{"compound": "NbSnC2", "space_group": "P-4m2, no. 115", "method": "PBEsol", "total DOS at the Fermi energy [states/eV per atom]": 0.521, "mean carrier speed at the Fermi energy [10⁵ m/s]": 4.239}
{"compound": "CaInAs", "space_group": "P-62m, no. 189", "method": "PBEsol", "total DOS at the Fermi energy [states/eV per atom]": 0.525}
{"compound": "Ge2Ga2Te5", "space_group": "P-3m1, no. 164", "method": "rVV10", "total DOS at the Fermi energy [states/eV per atom]": 0.436}
{"compound": "Zn2SbI", "space_group": "P-6m2, no. 187", "system": "pressurized to 0.5 GPa", "method": "revPBE", "total DOS at the Fermi energy [states/eV per atom]": 0.296, "mean carrier speed at the Fermi energy [10⁵ m/s]": 6.125}